Task: estimate the LDA on r2SCAN+rVV10 geometries result for a shorted capacitor of polar (Pca21) ZrO2 (111) between Ru(0001) electrodes (6 cation planes thick, hcp Ru strained to fit the film, abrupt single-domain model, polarization counted from cubic fluorite, polarized from bottom to top, with one O vacancy just above cation plane 5 from the bottom (by its place in the cubic fluorite), on a site that is fourfold in the bulk, one per 46 Å², neutral cell) (remark: not checked against measurements).
Answer: uncorrected vacancy formation energy referenced to O2 at 0 K 5.98 eV